DFT results

triclinic ordered BaAs$_{1.25}$P$_{1.75}$ (P1, no. 1) was studied in rev-vdW-DF2, where its excess enthalpy over a mechanical mixture of P21/c BaP$_{3}$ and P21/c BaAs$_{3}$ equals 18.06 meV atom⁻¹.